{"compound": "ferroelectric orthorhombic HfO2", "system": "Si at the Hf position adjacent to Si at the Hf position (Si_{Hf}–Si_{Hf}), charge state -1, total spin 1/2, approximate point group C1", "method": "r²SCAN on HSE06 geometries", "remark": "this charge is never the stable one; the electron may be partly the host's own", "spin population summed over all Hf atoms [electrons]": 0.03, "spin population summed over all O atoms [electrons]": 0.34, "spin population summed over all Si atoms [electrons]": 0.62}